Calculated properties

ordered CdSe₀.₅Te₀.₅(112̄0) slab (P3m1), film thickness 9.1 Å; DFT (PBE); E_vac − E_CBM: 4.1 eV
ordered Sn₀.₂₅Si₀.₂₅Ge₀.₅(101̄0) slab (P6₃mc), 7.1-Å-thick slab passivated with hydrogen; BLYP; E_vac − E_CBM: 3.4 eV
lithium fluoride LiF, film with its surfaces parallel to the (001) planes, about 10 Å thick, with sodium in place of the outermost lithium; DFT (PBEsol); E_vac − E_CBM: 0.7 eV
In3Se2S (Cm), sheet, 2 layers; HSE06@PBE; E_vac − E_CBM: 4.3 eV
α-V₂O₅ (Pmmn), two-dimensional (2D) nanosheet, number of layers: 1; hybrid DFT (HSE06); E_vac − E_CBM: 6.3 eV [experiment: V2O5 (Pmmn): electron affinity 6.46 eV]
zinc-blende SiGe (F-43m), (110) surface, 5.9 Å film, hydrogen-capped; DFT (PBEsol); E_vac − E_CBM: 3.2 eV
MgSnSSe (R3m), (11-20) surface, 7.8 Å film; DFT (PBE); E_vac − E_CBM: 3.3 eV
In2SeS (R3m), sheet, 2 layers; PBE+D3 (remark: doubtful); E_vac − E_CBM: 4.5 eV
thallium titanium fluoride Tl₂TiF₆ (P3̄m1), (112̄0)-oriented surface, film thickness 11.8 Å; DFT (PBEsol); E_vac − E_CBM: 3.9 eV
cuprite (Cu₂O), (111)-oriented surface, film thickness 7.5 Å; vdW-DF-C09; E_vac − E_CBM: 4.4 eV [experiment: Cu2O (cuprite, Pn-3m): electron affinity 3.1 eV (300 K, approximate value)]
Cd₂AsCl(112̄0) slab (P3m1), film thickness 9.0 Å; DFT (PBE); E_vac − E_CBM: 4.4 eV
ordered Ge₀.₅Si₀.₅P(010) slab (Cm), film thickness 3.5 Å; BLYP; E_vac − E_CBM: 4.2 eV
Ga₂AlAs₂Sb(100) slab (I4̄m2), film thickness 6.3 Å; DFT (PBEsol); E_vac − E_CBM: 4.8 eV
ZrPtS₂Se₂ (Pm), two-dimensional (2D) nanosheet, 2-layer stack; r2SCAN+D3(BJ) (remark: doubtful); E_vac − E_CBM: 5.5 eV
CdZn3O4 (Cm), (010) surface, 5.0 Å film; DFT (PBEsol); E_vac − E_CBM: 4.7 eV
Ge (P43212), (001) surface, 3.6 Å film, hydrogen-capped; DFT-LDA (remark: doubtful: the cells may differ in a second way, such as a distortion that only some of them made, so their differences needn't come from the stated change); E_vac − E_CBM: 2.7 eV
antifluorite Li2S (Fm-3m), (110) surface, 10.1 Å film; RPBE; E_vac − E_CBM: 1.2 eV
ordered Hf₀.₅Zr₀.₅O₂(100) slab (P2₁), film thickness 15.3 Å; HSE06@PBE; E_vac − E_CBM: 3.1 eV
SnGeSi(010) slab (Cm), 8.4-Å-thick slab passivated with hydrogen; DFT (PBEsol); E_vac − E_CBM: 3.4 eV
cadmium tin oxide Cd₂SnO₄ (Pbam), (010)-oriented surface, film thickness 5.0 Å; DFT-LDA; E_vac − E_CBM: 5.1 eV
ordered In₀.₅Ga₀.₅S (P6₃mc), two-dimensional (2D) nanosheet, number of layers: 1; DFT-LDA (remark: doubtful); E_vac − E_CBM: 4.9 eV
zinc-blende ZnO(110) slab, film thickness 11.3 Å; HSE06@PBE; E_vac − E_CBM: 4.7 eV [experiment: ZnO (P63mc): electron affinity 4.45 eV]
Bi2Sb2SeTe5 (Pm), sheet, 3 layers; PBE+D3(BJ) (remark: doubtful); E_vac − E_CBM: 4.6 eV
gallium aluminum oxide GaAlO₃ (R3̄), (101̄1)-oriented surface, film thickness 8.1 Å; PBE+D3(BJ); E_vac − E_CBM: 4.6 eV